First-principles data

According to DFT (PBEsol), a neutral O vacancy (4-fold site) in PtAgBi2O6 [R3] (30-atom cell) has an average outward displacement of the defect's nearest neighbors of -0.205 Å and a maximum change in position of a host atom of 0.623 Å.
At the hybrid DFT (HSE06) level, a neutral Sn-on-Si antisite in Ge2N8Si3Sn [R-3m] (28-atom cell, from the pure elements) (remark: doubtful: it includes the strain energy of another functional's geometry) shows an E_form of 4.36 eV.
At the DFT (PBEsol) level, As substituting for Sb in calcium nickel antimonide (Ca6NiSb2) [P-62m] (1 in 12) shows a density of states within about 0.4 eV of the Fermi energy of 0.596 states/eV per atom.
According to vdW-DF-cx, W substituting for Cr in beta-chromium heminitride (1 in 18) (remark: doubtful: it includes the strain energy of another functional's geometry) has a substitution energy E_sub of 0.72 eV.